With r²SCAN+rVV10, we obtain for amorphous tantalum hafnium aluminum oxide (Hf/(Ta+Hf+Al) = 0.39, Al/(Ta+Hf+Al) = 0.19) (remark: a learned potential made the glass; this method failed its lab check; its conductivities tend to be low) an Allen–Feldman κ at 600 K of 0.889 W/(m K).
With r²SCAN+rVV10, we obtain for amorphous As40In9Se51 (remark: a learned potential made the glass; this method failed its lab check; its conductivities tend to be low) an Allen–Feldman κ at 600 K of 0.168 W/(m K).
Calculations on amorphous Hf-doped TiO$_{2}$ (12 cation % Hf) with r²SCAN+rVV10 (remark: a learned potential made the glass; this method failed its lab check; its conductivities tend to be low) yield an Allen–Feldman κ at 100 K of 0.477 W/(m K), an Allen–Feldman κ at 150 K of 0.716 W/(m K), an Allen–Feldman κ at 200 K of 0.894 W/(m K), an Allen–Feldman κ at 250 K of 1.02 W/(m K), an Allen–Feldman κ at 400 K of 1.23 W/(m K) and an Allen–Feldman κ at 500 K of 1.30 W/(m K).
With r²SCAN+rVV10, we obtain for amorphous Te-Ge-Se (33 at.% Ge and 6 at.% Se, balance Te) (remark: a learned potential made the glass; this method failed its lab check; its conductivities tend to be low) an Allen–Feldman κ at 100 K of 0.126 W/(m K), an Allen–Feldman κ at 150 K of 0.131 W/(m K), an Allen–Feldman κ at 200 K of 0.133 W/(m K), an Allen–Feldman κ at 250 K of 0.134 W/(m K), an Allen–Feldman κ at 400 K of 0.135 W/(m K) and an Allen–Feldman κ at 500 K of 0.135 W/(m K).
With r²SCAN+rVV10, we obtain for amorphous Se-Ge-S (27 at.% Ge and 23 at.% S, balance Se) (remark: a learned potential made the glass; this method failed its lab check; its conductivities tend to be low) an Allen–Feldman κ at 600 K of 0.145 W/(m K).
Calculations on amorphous C95Si5 at 3.284 g/cm³ with r²SCAN+rVV10 (remark: a learned potential made the glass; this method failed its lab check; its conductivities tend to be low) yield an Allen–Feldman κ at 600 K of 3.33 W/(m K).
With r²SCAN+rVV10, we obtain for amorphous Ge-Se-Te (28 at.% Se and 28 at.% Te, balance Ge) (remark: a learned potential made the glass; this method failed its lab check; its conductivities tend to be low) an Allen–Feldman κ at 600 K of 0.174 W/(m K).
With r²SCAN+rVV10, we obtain for amorphous aluminum hafnium silicon oxide (Hf/(Al+Hf+Si) = 0.35, Si/(Al+Hf+Si) = 0.1) (remark: a learned potential made the glass; this method failed its lab check; its conductivities tend to be low) an Allen–Feldman κ at 600 K of 1.15 W/(m K).
Calculations on amorphous gallium tin oxide (Sn/(Ga+Sn) = 0.26) with r²SCAN+rVV10 (remark: a learned potential made the glass; this method failed its lab check; its conductivities tend to be low) yield an Allen–Feldman κ at 600 K of 1.02 W/(m K).
Calculations on amorphous Hf58Al42 oxynitride with 35% N with r²SCAN+rVV10 (remark: a learned potential made the glass; this method failed its lab check; its conductivities tend to be low) yield an Allen–Feldman κ at 600 K of 0.991 W/(m K).
Calculations on amorphous LaAlON (25.5 at.% La, 16.3 at.% Al, 49.5 at.% O and 8.7 at.% N) with r²SCAN+rVV10 (remark: a learned potential made the glass; this method failed its lab check; its conductivities tend to be low) yield an Allen–Feldman κ at 600 K of 0.857 W/(m K).
Calculations on amorphous titanium tantalum silicon barium oxide (Ta/(Ti+Ta+Si+Ba) = 0.4, Si/(Ti+Ta+Si+Ba) = 0.11, Ba/(Ti+Ta+Si+Ba) = 0.07) with r²SCAN+rVV10 (remark: a learned potential made the glass; this method failed its lab check; its conductivities tend to be low) yield an Allen–Feldman κ at 100 K of 0.362 W/(m K), an Allen–Feldman κ at 150 K of 0.506 W/(m K), an Allen–Feldman κ at 200 K of 0.613 W/(m K), an Allen–Feldman κ at 250 K of 0.692 W/(m K), an Allen–Feldman κ at 400 K of 0.827 W/(m K) and an Allen–Feldman κ at 500 K of 0.872 W/(m K).
Calculations on amorphous Se-As-Ge (23 at.% As and 11 at.% Ge, balance Se) with r²SCAN+rVV10 (remark: a learned potential made the glass; this method failed its lab check; its conductivities tend to be low) yield an Allen–Feldman κ at 600 K of 0.143 W/(m K).
Calculations on amorphous Se-Si (35 at.% Si, balance Se) with r²SCAN+rVV10 (remark: a learned potential made the glass; this method failed its lab check; its conductivities tend to be low) yield an Allen–Feldman κ at 100 K of 0.135 W/(m K), an Allen–Feldman κ at 150 K of 0.151 W/(m K), an Allen–Feldman κ at 200 K of 0.162 W/(m K), an Allen–Feldman κ at 250 K of 0.169 W/(m K), an Allen–Feldman κ at 400 K of 0.179 W/(m K) and an Allen–Feldman κ at 500 K of 0.181 W/(m K).
Calculations on amorphous tantalum silicon oxide (Ta$_{0.77}$Si$_{0.23}$O$_{2.385}$) with r²SCAN+rVV10 (remark: a learned potential made the glass; this method failed its lab check; its conductivities tend to be low) yield an Allen–Feldman κ at 600 K of 0.754 W/(m K).
With r²SCAN+rVV10, we obtain for amorphous Te-Si (45 at.% Si, balance Te) (remark: a learned potential made the glass; this method failed its lab check; its conductivities tend to be low) an Allen–Feldman κ at 600 K of 0.134 W/(m K).